compound	symmetry	case	theory	remark	result
CaMgB$_{14}$(010)	Imma	terminated by B over B and 3 B, from the bulk band edges	HSE06	-	E$_{vac}$ − E$_{VBM}$ 5.1 eV
Ti$_4$C$_3$O	R$\bar{3}$m	-	r²SCAN	-	first-neighbor distance r(Ti–C) 2.06 Å; first-neighbor distance r(Ti–O) 2.25 Å
PdSeO$_3$	C2/m	H$_{i}$, Δμ from equilibrium with the host's decomposition products	r2SCAN+rVV10 with HSE06 band edges	further charges may be stable	formation energy at the VBM for charge state +1 -0.03 eV; formation energy at the VBM for charge state -1 4.04 eV
Sc$_{0.125}$Lu$_{0.875}$VO$_4$	I4$_1$/amd	disordered solid solution	r²SCAN	-	average Lu–O nearest-neighbor distance 2.32 Å; average Sc–O nearest-neighbor distance 2.27 Å
ordered Mg$_{0.25}$Cd$_{0.75}$O	P$\bar{4}$3m	H$_{i}$	DD-RSH-CAM	-	(+1/0) thermodynamic transition level above the valence band edge 2.74 eV; (+1/0) thermodynamic transition level below the conduction band edge 0.03 eV
LiBeP(100)	P4/nmm	terminated by LiBeP over LiBeP, from the bulk band edges	r²SCAN	-	E$_{vac}$ − E$_{VBM}$ 4.6 eV
Ru2Ge3	Pbcn	(100) surface, ending in Ge over 2 Ru and, on the other side, ending in Ge over Ge and Ru	r²SCAN	-	γ$_{avg}$ 2.02 J m-2; mean surface stress (f$_{xx}$ + f$_{yy}$)/2 (tension positive) 2.2 N/m
MgCrF$_6$(01$\bar{1}$2)	R$\bar{3}$	terminated by F over 2 F, from the bulk band edges	HSE06	-	electron affinity 7.5 eV
AuPO$_4$(110)	C2/c	terminated by a half-occupied layer of Au over 2 O, from the bulk band edges	r²SCAN	-	E$_{vac}$ − E$_{VBM}$ 8.4 eV
mullite-type Bi$_2$Fe$_4$O$_9$	-	-	r2SCAN+U	-	total magnetic moment per atom 0.0 μB per atom
MgAl$_2$SiN$_4$(101)	I$\bar{4}$2m	terminated by a half-occupied layer of Mg over N	r²SCAN	-	γ$_{surf}$ 3.0 J m-2
SrCaLaBiO$_6$(010)	Pc	terminated by O over O and LaO, from the bulk band edges	r²SCAN	-	E$_{vac}$ − E$_{VBM}$ 6.3 eV
Ruddlesden-Popper Sr$_2$HfO$_4$	-	Al$_{Hf}$	r2SCAN with HSE06 band edges	further charges may be stable; The perfect crystal gains by a distortion that a defect or a carrier set off in another calculation, so it is probably unstable at 0 K, and these numbers are for the undistorted form	ZPL energy for electron capture by the 0 charge state 4.10 eV; Franck–Condon relaxation energy on electron trapping by the 0 charge state 1.45 eV; average phonon energy for electron capture in charge state 0 52 meV; lower limit on the Huang–Rhys factor for electron capture by a center of charge 0 27.9; classical barrier for nonradiative electron capture in the 0 charge state 1.22 eV; free-to-bound emission peak (radiative electron capture, initial q = 0) 2.66 eV
Mg$_6$SeS$_5$	C2/m	Cr$_{Mg}$, 4i site at (0.26, 0, 0.75)	r2SCAN with HSE06 band edges	-	unpaired electron count at charge +1 3; unpaired electron count at charge 0 4; unpaired electron count at charge -1 5
Ca3AlN3	P21/c	Ca on Al's site	HSE06	-	(+3/+2) thermodynamic transition level above the valence band edge 0.42 eV; (+3/+2) thermodynamic transition level below the conduction band edge 3.22 eV; (0/-1) thermodynamic transition level above the valence band edge 0.65 eV; (0/-1) thermodynamic transition level below the conduction band edge 2.99 eV
Ca$_5$Sn$_2$As$_6$	Pbam	C$_{As}$, 4g site at (0.13, 0.8, 0)	HSE06	-	(0/-1) thermodynamic transition level above the valence band edge 0.01 eV; (0/-1) thermodynamic transition level below the conduction band edge 0.79 eV